Computed values

Compound & Case & Theory & Remark & Result \\
\hline
intermediate in the aqueous oxidation of the Si-H bond of Si(SiH3)3-H (a cluster model of silicon) by H2O2 with F⁻ & 3 further explicit waters, etchant at 1 mol/L, its parts already together, multistep oxidation; at this point: adduct & B3LYP-D4/C-PCM & - & interatomic distance r(Si-H) for the bond to the departing group 1.488 angstrom; silicon–fluorine distance in the new bond 1.941 angstrom; ∠(new ligand–central atom–leaving group) 86 ° \\
gas-phase abstraction from SiH$_4$ by atomic oxygen to form SiH$_3$ and OH & - & ωB97X-D3(BJ) & - & length of the first reactant's silicon–hydrogen bond undergoing reaction 1.48 angstrom; Mayer's bond order for the reacting silicon-hydrogen bond in the first-listed reactant 0.96; Hirshfeld charge q_Si in reactant 1 0.29 e \\
intermediate in the aqueous cleavage of the Si-H bond of Si(OSiH3)(SiH3)2-H (a cluster model of silicon's native oxide) by F⁻ & 3 further explicit waters, etchant at 1 mol/L, associative path; at this point: adduct & B3LYP-D4/C-PCM & - & interatomic distance r(Si-H) for the bond to the departing group 1.481 angstrom; silicon–fluorine distance in the new bond 2.360 angstrom; ∠(new ligand–central atom–leaving group) 79 ° \\
transition state of the gas-phase ligand metathesis of SiH$_2$I$_2$ with Al(C$_2$H$_5$)$_3$ yielding SiHI$_2$CH$_2$CH$_3$ and AlH(C$_2$H$_5$)$_2$ & singlet path & ωB97X-D3(BJ) & - & breaking silicon–hydrogen bond distance 1.58 angstrom; bond order (Mayer) of the Si–H bond undergoing cleavage 0.53; breaking aluminum–carbon bond distance 2.12 angstrom; bond order (Mayer) of the Al–C bond undergoing cleavage 0.55; forming Si–C bond length 2.19 angstrom; MBO of the forming Si–C bond 0.59 \\
second transition state in the aqueous oxidation of the Si-H bond of Si(OSiH3)(SiH3)(OH)-H (a cluster model of silicon with oxygen) by peracetic acid & 3 further explicit waters, etchant at 1 mol/L, multistep oxidation; at this point: H-O forms, Si-H breaks, O-O breaks and H transfer & B3LYP-D4/C-PCM & - & interatomic distance r(Si-H) for the bond to the departing group 1.579 angstrom; imaginary frequency (absolute value) 485 cm-1 \\
second intermediate in the aqueous cleavage of the Si-H bond of Si(OH)F2-H by HF2⁻ & 3 further explicit waters, etchant at 1 mol/L, associative path; at this point: adduct & B3LYP-D4/C-PCM & - & interatomic distance r(Si-H) for the bond to the departing group 1.503 angstrom \\
gaseous SiH(OH)2⁺ & singlet, cation of: hydridodihydroxosilicon & ωB97X-D3(BJ) & - & distance from central Si to ligand H 1.453 angstrom; distance from central Si to ligand O 1.564 angstrom; ∠H–Si–O 116 °; angle between two Si–O bonds 127 ° \\
the transition state of the gas-phase silylation SiH(N(CH3)2)3 + SiH4 → CH3N(CH3)Si(N(CH3)2)(SiH3)N(CH3)CH3 + H2 & singlet path & ωB97X-D3(BJ) & - & Si-H distance (shorter breaking bond) 1.73 Å; Si-H Mayer bond order (shorter breaking bond) 0.36; Si-H distance (longer breaking bond) 1.88 Å; Si-H Mayer bond order (longer breaking bond) 0.29; silicon–silicon separation in the developing bond 2.64 angstrom; forming Si···Si Mayer bond order 0.50 \\
TS(SiH(CH$_3$)$_3$ + O → Si(CH$_3$)$_3$ + OH, gas-phase abstraction) & triplet path & ωB97X-D3(BJ) & - & breaking silicon–hydrogen bond distance 1.58 angstrom; bond order (Mayer) of the Si–H bond undergoing cleavage 0.70; forming O–H bond length 1.47 angstrom; MBO of the forming O–H bond 0.28 \\
gaseous SiH3(OCH2CF3) & name: (2,2,2-trifluoroethoxy)silane & ωB97X-D3(BJ) & - & distance from central Si to ligand H 1.480 angstrom; internuclear separation R(Si–O) 1.658 angstrom; minimum bond angle θ(H–Si–H) 110 °; largest hydrogen–silicon–hydrogen bond angle 111 °; smallest H–Si–O bond angle 106 °; max. bond angle H-Si-O 112 ° \\
gaseous SiH(SH)⁻ & doublet, anion of: hydrido(sulfanyl)silicon & ωB97X-D3(BJ) & - & distance from central Si to ligand H 1.538 angstrom; internuclear separation R(Si–S) 2.259 angstrom; ∠H–Si–S 90 ° \\
oxidative addition (OA) saddle point of the gas-phase reaction Ru(CH$_2$CHCHCH$_2$)(CO)$_2$ + SiH$_4$ → RuH(CH$_2$CHCHCH$_2$)(SiH$_3$)(CO)$_2$ & singlet path, step 2 of 2 & ωB97X-D3(BJ) & - & Si–H separation for the bond that undergoes scission in the reaction 1.60 angstrom; Si–H Mayer BO (bond cleaved in the reaction) 0.59; separation of the ruthenium and silicon atoms between which the reaction forms a bond 2.60 angstrom; Ru-Si MBO (bond formed on reaction) 0.44; separation of the ruthenium and hydrogen atoms between which the reaction forms a bond 1.70 angstrom; Ru-H MBO (bond formed on reaction) 0.36 \\
the gas-phase oxidative addition Ru(CH3)Cp(CO) + SiH2Cl2 → RuH(SiHCl2)(CH3)Cp(CO) & - & ωB97X-D3(BJ) & the bond is only partly broken in the product & product Si-H distance for the bond that was broken 1.91 angstrom; Mayer bond index for the cleaved Si-H bond in the product 0.28; Ru-Si distance in the product (new bond) 2.31 angstrom; Mayer bond order of the new Ru-Si bond in the product 0.86; Ru-H distance in the product (new bond) 1.60 angstrom; Mayer bond order of the new Ru-H bond in the product 0.62 \\
the second intermediate in the aqueous oxidation of the Si-H bond of Si(OH)3-H by peracetic acid & 3 further explicit waters, etchant at 1 mol/L, multistep oxidation; at this point: adduct & B3LYP-D4/C-PCM & - & interatomic distance r(Si-H) for the bond to the departing group 1.478 angstrom \\
second intermediate in the aqueous cleavage of the Si-H bond of Si(GeH3)2F-H (a cluster model of SiGe) by HF2⁻ & 3 further explicit waters, etchant at 1 mol/L, associative path; at this point: adduct & B3LYP-D4/C-PCM & - & interatomic distance r(Si-H) for the bond to the departing group 1.519 angstrom \\
second transition state in the aqueous cleavage of the Si-H bond of SiH3-H by F⁻ & 3 further explicit waters, etchant at 1 mol/L, associative path; at this point: Si-H breaks and H transfer & B3LYP-D4/C-PCM & - & interatomic distance r(Si-H) for the bond to the departing group 1.996 angstrom; imaginary frequency (absolute value) 619 cm-1 \\